When the reaction Hf(NMe2)4 → C8H23HfN4* + H* (by C-H scission; Hf(NMe2)4 = tetrakis(dimethylamido)hafnium) at a full inhibitor layer of methanethiol (bound by MeSH → CH3S* + ½ H2; 6.3 per nm²) on clean ruthenium (0001) surface (1.57 nm² cell) is calculated with r2SCAN+rVV10, the Bader charge on the reacting Ru atom in the transition state is 0.08 e, the Bader charge on the reacting C atom in the transition state is 0.53 e and the Bader charge on the reacting H atom in the transition state is -0.16 e.